DFT results

Crystal	Space group	Functional	Formation energy per oxygen atom in the random phase approximation [eV]
Ba2LaSc2AlO8	Pmc21	derived from the RPA on formation and cohesion (on r2SCAN's orbitals)	-6.17
orthorhombic LiVSiO4	Cmcm	derived from the RPA on formation and cohesion (on r2SCAN's orbitals)	-4.77
rhombohedral Ca2Hf7O16	R-3	derived from the RPA on formation and cohesion (on r2SCAN's orbitals)	-5.82
K2NiF4-type Sr2HfO4	-	derived from the RPA on formation and cohesion (on r2SCAN's orbitals)	-6.05